Simulation summary

With r2SCAN ΔSCF on r2SCAN+rVV10 geometries, we obtain for a surface Rh atom (bonded to 9 Rh, and to Si of the adsorbate; 0.1 Å above the adsorbate-free surface's top heavy atom) beside reacted SiCl4 (split into Cl3Si (on Rh) and Cl (on Rh)) on bare (111)-oriented rhodium surface (adsorbed at a surface density of 1.01 × 10¹⁴ per cm²) (remark: its lab check passed, but had no case like this; other products may be lower) a core-level Rh 3d5/2 binding energy (from the Fermi level, calibrated to one measured line) of 307.23 eV, a core-level Rh 3d5/2 binding-energy shift (relative to the substrate's own line) of 0.01 eV, an initial-state part of the Rh 3d5/2 shift (relative to the substrate's own line) of -0.32 eV and a final-state (screening) part of the Rh 3d5/2 shift (relative to the substrate's own line) of 0.33 eV.